{"formula": "m-HfO2", "case": "Ti(Hf) center, zero net charge", "xc": "DFT-HSE06", "distance between Ti and its 4th closest O neighbour [Å]": 2.11, "bond-stretching force constant k between Ti and its 4th closest O atom [eV/Å²]": -0.5, "distance between Ti and its 5th closest O neighbour [Å]": 2.11, "bond-stretching force constant k between Ti and its 5th closest O atom [eV/Å²]": -0.1, "distance between Ti and its 6th closest O neighbour [Å]": 2.29, "bond-stretching force constant k between Ti and its 6th closest O atom [eV/Å²]": -2.7}